| crystal | space group | functional | bulk modulus K [GPa] |
|---|---|---|---|
| Na3LaTa4O12F2 | R-3m | r2SCAN | 146 |
| LiY2Zn16 | R3m | r2SCAN+rVV10 | 93 |
| Mg<sub>3</sub>P<sub>2</sub> (magnesium phosphide) | P-3m1 | r2SCAN+rVV10 | 67 |
| CoSc<sub>2</sub>Th | Pnma | r2SCAN+rVV10 | 72 |